RPBE gives diffusion of the pair of substitutional Co and a vacancy on Ni sites along the (110) twin boundary in MnP-type NiSi (remark: not checked against measurements) a defect segregation energy, E_seg, from the NiSi bulk to the boundary (negative for attraction) of -0.40 eV.